HfVO4 [C2/m] ((001) biaxial strain, ε = +2.4%) was studied in mBEEF, where its largest local magnetic moment (spin contribution) equals 1.083 Bohr magnetons.

Cu2As2O7 [C2/m] (+1.6% uniaxial strain along [001], other dimensions held) was studied in DFT (r2SCAN), where its largest local magnetic moment (spin contribution) equals 0.704 Bohr magnetons, its strain-induced change in total energy equals 0.990 meV atom⁻¹ and its σ_uniaxial (tensile > 0) equals 2.038 GPa.

Within hybrid DFT (HSE06), Cr2GeN [P63/mmc] is found to have a largest local magnetic moment (spin contribution) of 2.982 Bohr magnetons.

Within DFT-PBEsol, MgV2O5 [Cmcm] (+1.12% shear strain between [001] and [100]) is found to have a largest local magnetic moment (spin contribution) of 0.984 Bohr magnetons, a strain-induced change in total energy of 0.388 meV atom⁻¹ and a σ_shear of 0.868 GPa.

NiPtF6 [P312] was studied in LDA+U, where its largest local magnetic moment (spin contribution) equals 1.817 Bohr magnetons.

BaTaIrO6 [P312] was studied in hybrid DFT (HSE06), where its largest local magnetic moment (spin contribution) equals 1.282 Bohr magnetons.

Within hybrid DFT (HSE06), MgVN2 [R-3m] (moments aligned ferromagnetically) is found to have a largest local magnetic moment (spin contribution) of 0.900 Bohr magnetons.

Y2Co5P2 [P4/mmm] was studied in PBEsol+SOC, where its largest local magnetic moment (spin contribution) equals 0.483 Bohr magnetons and its largest orbital moment magnitude on any atom equals 0.042 Bohr magnetons.

Within HSEsol, Tl2MnSnTe4 [I-42m] ((001) biaxial strain, ε = +2%) is found to have a largest local magnetic moment (spin contribution) of 4.476 Bohr magnetons.

Cs2CrO3 [Cmce] was studied in DFT (r2SCAN), where its largest local magnetic moment (spin contribution) equals 1.750 Bohr magnetons.

Within PBEsol+SOC, MgNi2Cl6 [C2/m] is found to have a largest local magnetic moment (spin contribution) of 1.427 Bohr magnetons and a largest orbital moment magnitude on any atom of 0.128 Bohr magnetons.

MnSe [P63/mmc] (spins parallel) was studied in mBEEF (remark: doubtful: it relaxed to a cell whose proportions differ from the given one's by over 8%), where its largest local magnetic moment (spin contribution) equals 4.531 Bohr magnetons.

hedenbergite (CaFeSi2O6) (moments aligned ferromagnetically) was studied in hybrid DFT (HSE06), where its largest local magnetic moment (spin contribution) equals 3.697 Bohr magnetons.

RbFeO6I [P312] (P = 10 GPa) was studied in DFT (r2SCAN), where its largest local magnetic moment (spin contribution) equals 1.770 Bohr magnetons.

Na2Mn3Cl8 [R-3m] (120° spin structure) was studied in optB86b-vdW+U, where its largest local magnetic moment (spin contribution) equals 4.602 Bohr magnetons and its ΔE vs. the calculation with initially parallel spins equals -1.013 meV per Mn atom.

CdMnO3 [I4/mcm] was studied in hybrid DFT (HSE06) (remark: not the ground state), where its largest local magnetic moment (spin contribution) equals 2.923 Bohr magnetons.

Within HSE12s, K2RuF6 [P-3m1] is found to have a largest local magnetic moment (spin contribution) of 1.722 Bohr magnetons.

GdAgOSe [P4/nmm] ((001) biaxial strain, ε = +1.5%) was studied in PBEsol+SOC, where its largest local magnetic moment (spin contribution) equals 6.728 Bohr magnetons and its largest orbital moment magnitude on any atom equals 0.026 Bohr magnetons.

CuS2O7 [P-1] was studied in GAM, where its largest local magnetic moment (spin contribution) equals 0.627 Bohr magnetons.

Within r2SCAN+rVV10, BaFeS2O8 [P-3m1] (uniaxial strain ε = -0.75% along [0001]) is found to have a largest local magnetic moment (spin contribution) of 3.607 Bohr magnetons.

Within DFT-PBEsol, MnHgF2 [C2/m] (+1% biaxial strain in the (001) plane) is found to have a largest local magnetic moment (spin contribution) of 4.439 Bohr magnetons, a strain-induced change in total energy of 1.014 meV atom⁻¹ and an avg. in-plane stress (+ = tension) of 0.891 GPa.

MoSbF6 [P-3] was studied in DFT (LDA) (remark: not the ground state), where its largest local magnetic moment (spin contribution) equals 2.248 Bohr magnetons.

Zn2MnWO6 [P2_1/c] was studied in DFT-PBEsol, where its largest local magnetic moment (spin contribution) equals 4.256 Bohr magnetons.

TiCoNiAl [F-43m] was studied in optB86b-vdW (remark: doubtful), where its largest local magnetic moment (spin contribution) equals 0.469 Bohr magnetons.